DFT results

r2SCAN+rVV10 gives tetragonal AlInP2(100) [zincblende (110)] on cubic CuBr(110) a work of separation of 1.21 J/m², a shortest distance across of 2.17 Å and an interface dipole of 0.23 eV.
r2SCAN+rVV10 predicts that CdSb-type ZnAs(010) on cubic SrN2O6(110) has a work of separation of 0.43 J/m², a shortest distance across of 2.16 Å and an interface dipole of 0.45 eV.
r2SCAN+rVV10 gives tetragonal Hf3Si2(110) on orthorhombic MoO3(100) (remark: this method failed a lab check: work of separation) a work of separation of 4.36 J/m².
r2SCAN+rVV10 predicts that orthorhombic YSi(010) on monoclinic Bi2In4S9(101) (remark: this method failed a lab check: work of separation) has a work of separation of 1.69 J/m².
r2SCAN+rVV10 gives cubic CoSi2(111) on trigonal SnSe2(0001) (remark: this method failed a lab check: work of separation) a work of separation of 1.21 J/m².
r2SCAN+rVV10 gives the Ni(001)–Li-terminated LiAlO2(101) interface (remark: this method failed a lab check: a work of adhesion's change between two substrates) a work of separation of 0.96 J/m², a work of adhesion (at most twice the metal's surface energy) of 0.96 J/m² and a contact angle of 132 degrees.
r2SCAN+rVV10 predicts that tetragonal MoSi2(001) on trigonal HfSe2(0001) (remark: this method failed a lab check: work of separation) has a work of separation of 0.61 J/m².
r2SCAN+rVV10 gives orthorhombic NiSi(111) on tetragonal TiAl(101) a work of separation of 3.55 J/m², a shortest distance across of 2.19 Å and a contact potential of 0.11 eV.
r2SCAN+rVV10 predicts that cubic TiN(100) on orthorhombic AlGaN2(010) [wurtzite (10-10)] (remark: this method failed a lab check: work of separation) has a work of separation of 1.49 J/m².
r2SCAN+rVV10 gives Fd-3m HfMo2(111) on C2/c Y2GeO5(20-1) (remark: this method failed a lab check: work of separation) a work of separation of 2.58 J/m².
r2SCAN+rVV10 gives P4/nmm CuMnAs(001) on P63/mmc Tb(10-10) a work of separation of 2.98 J/m², a shortest distance across of 2.66 Å and a contact potential of 1.52 eV.
r2SCAN+rVV10 predicts that Fm-3m Pt(100) on P63/m Nb3Te4(10-10) has a work of separation of 2.42 J/m² and a shortest distance across of 2.51 Å.